compound  symmetry  case  theory  remark  result  experiment
SrHf2CoP4  P3m1  -  r2SCAN  the magnetic order is undecided  largest atomic moment 0.67 μB; magnetisation 0.03 T; size of the spin polarisation at Fermi level 7 %; lead of parallel spins over the best other order 0.0 meV per magnetic atom  -
HgGa2S2  #58  -  PET-MAD, harmonic, on a structure that the potential relaxed and DFT didn't  -  lowest optical phonon at Γ (negative if imaginary) by a learned potential 35 cm⁻¹; highest phonon at Γ without the LO shift by a learned potential 348 cm⁻¹; lowest phonon among the waves that double the cell (negative if imaginary) by a learned potential 19 cm⁻¹; most imaginary phonon (negative, or 0 if there is none) by a learned potential 0 cm⁻¹; top of the phonon spectrum by a learned potential 348 cm⁻¹; mean phonon frequency by a learned potential 181 cm⁻¹  -
Ca2MgP2  #36  -  r2SCAN  -  shear modulus 35 GPa; Young's modulus 86 GPa  -
ZnMn2SiS5  #4  -  r2SCAN+rVV10  -  energy of formation -0.9 eV per atom  -
Pd3C2  #2  -  r2SCAN  the magnetic order is undecided  net moment 0.3 μB per atom  -
tetragonal NaAlH4  -  -  r2SCAN  -  density 1.32 g/cm³; energy above competing phases -14 meV/atom; cohesive energy 2.54 eV/atom  density 1.28 g/cm³ (tetragonal)
Sr2YCoO5  #62  -  r2SCAN+U  -  energy of formation -2.7 eV per atom  -
NiGe3  P-3m1  no spin  r2SCAN  -  volume 17 Å³ per atom  -
Sc6Si  #63  no spin  r2SCAN  -  volume 23 Å³ per atom  -
NdMnAsTe  #59  (001) surface  r2SCAN+rVV10  -  surface energy 0.5 J/m²  -
CuPt2ScO6  P-1  -  r2SCAN  -  energy of formation -1.4 eV per atom  -
NbMn3Ni5  #146  -  r2SCAN  -  shear modulus 67 GPa; Young's modulus 176 GPa  -
CsCaCl3F18  #143  -  r2SCAN  -  density 2.55 g/cm³; energy above competing phases 63 meV/atom; cohesive energy 2.26 eV/atom  -
Mg2CoSe3  #8  -  r2SCAN+rVV10  -  volume 20 Å³ per atom  -
CaFeO(AsO4)  #19  -  r2SCAN+U  -  bulk modulus 79 GPa  -
LaCrNbO7  #14  no spin  r2SCAN+rVV10  -  energy of formation -2.8 eV per atom  -